First-principles data

Crystal	Space group	Case	Theory	Remark	Total magnetic moment per cell [μB]	Largest local spin magnetic moment μ_spin [μB]
rock-salt RbH	Fm-3m	neutral Rb vacancy, 32-atom cell	PBEsol	-	0.956	0.025
SnSi5C6	P3m1	Al substituting for Si (site 1 of 5), 1 in 15	PBE	doubtful	0.072	0.008